DFT results

When the cesium rubidium magnesium arsenide CsRb2Mg12As9 (space group Cmmm, No. 65) is calculated with r²SCAN, the hole mass (harmonic mean over directions) is 0.820 m_e and the energy of mixing from CsMg4As3 and RbMg4As3 in the P4/mmm structure is 0.906 meV/atom.
When Cu2Bi2Sr2S4TeSe (space group Amm2, No. 38) is calculated with r²SCAN, the hole mass (harmonic mean over directions) is 0.658 m_e.
We ran r2SCAN+rVV10 on the scandium aluminum phosphide Sc2AlP3 (space group C222, No. 21) and found that its hole mass (harmonic mean over directions) is 1.768 m_e.
We ran LDA on an ultrathin sheet of bismuth telluride Bi2Te3 (space group R3m, No. 160) (3-layer) and found that its hole mass (harmonic mean over directions) is 0.209 m_e.
When Na6TeSeH2 (space group Fm-3m, No. 225) is calculated with OFR2, the hole mass (harmonic mean over directions) is 0.982 m_e and the energy of mixing from Na3TeH and Na3SeH in the Pm-3m structure is 8.090 meV/atom.
We ran LDA on Sr2MgBi2 (space group Cmc21) and found that its hole mass (harmonic mean over directions) is 0.463 m_e.
When the lead scandium oxide Pb3Sc4O9 (space group R-3m, No. 166) is calculated with r²SCAN (remark: doubtful), the hole mass (harmonic mean over directions) is 1.765 m_e.
When the sodium lithium zinc telluride NaLiZnTe2 (space group P3m1, No. 156) is calculated with LDA, the hole mass (harmonic mean over directions) is 0.326 m_e.
When Ga6Te3SeS2 (space group Cm, No. 8) is calculated with r2SCAN+rVV10+SOC, the hole mass (harmonic mean over directions) is 0.375 m_e.
We ran r²SCAN on Ag3I2ClBr6 (space group C2/m) and found that its hole mass (harmonic mean over directions) is 1.109 m_e and its energy of mixing from AgIBr2 and AgClBr2 in the C2/m structure is 3.845 meV/atom.
When Pt3SeS5 (space group Cm) is calculated with LDA, the hole mass (harmonic mean over directions) is 0.517 m_e.
We ran PBEsol+D3(BJ) on Mg2SeIBr (space group C2/m, No. 12) (remark: doubtful) and found that its hole mass (harmonic mean over directions) is 0.526 m_e.
When BaSr2Zn3O6 (space group C2) is calculated with PBEsol, the hole mass (harmonic mean over directions) is 1.856 m_e, the shear modulus (Hill average) is 32.32 GPa, the Young's modulus (Hill average) is 87.27 GPa, the highest zone-centre vibration of the computed cell is 620.4 cm⁻¹, the energy of mixing from BaZnO2 and SrZnO2 in the P3121 structure is 0.607 meV/atom and the Poisson's ratio (Hill average) is 0.350.
We ran r²SCAN on Sn3HgCd2Ag6S6Se6 (space group P1, No. 1) (remark: doubtful: the gap is so narrow that the bands may be inverted) and found that its hole mass (harmonic mean over directions) is 0.192 m_e.
We ran LDA on a sheet of Lu2CCl2 (space group R-3m) (2 layers) and found that its hole mass (harmonic mean over directions) is 0.707 m_e.
When an ultrathin sheet of Sn2S3Se (space group Cm, No. 8) (number of layers: 1) is calculated with rev-vdW-DF2, the hole mass (harmonic mean over directions) is 0.466 m_e.
We ran LDA on Li6S2Se (space group I4/mmm, No. 139) and found that its hole mass (harmonic mean over directions) is 0.697 m_e.
When the potassium copper iridium hydride K2CuIrH6 (space group P-3m1, No. 164) is calculated with PBEsol (remark: doubtful), the hole mass (harmonic mean over directions) is 1.783 m_e.
When the scandium tantalum niobium oxide Sc2TaNbO8 (space group I-4, No. 82) is calculated with PBEsol, the hole mass (harmonic mean over directions) is 1.644 m_e and the highest zone-centre vibration of the computed cell is 786.3 cm⁻¹.
When HgAg2GeS4 (space group I-4, No. 82) is calculated with LDA (remark: doubtful), the hole mass (harmonic mean over directions) is 0.773 m_e.
We ran HSE06 on Mg3HfMn2N6 (space group C2/m) (remark: not the ground state) and found that its hole mass (harmonic mean over directions) is 0.643 m_e and its largest spin moment on one atom is 3.151 μB.
When Cu4Sc2Lu2O4Se3S (space group I4mm, No. 107) is calculated with PBEsol, the hole mass (harmonic mean over directions) is 0.526 m_e.
We ran PBEsol on Al4Ga6ScYN12 (space group C2, No. 5) (remark: doubtful: it relaxed to a cell whose proportions differ from the given one's by over 8%) and found that its hole mass (harmonic mean over directions) is 1.930 m_e, its median energy of the optical transitions is 6.679 eV and its energy of mixing from YGa3Al2N6 and ScGa3Al2N6 in the C222 structure is 2.099 meV/atom.
When InSbS3 (space group C2/m, No. 12) is calculated with LDA, the hole mass (harmonic mean over directions) is 0.795 m_e.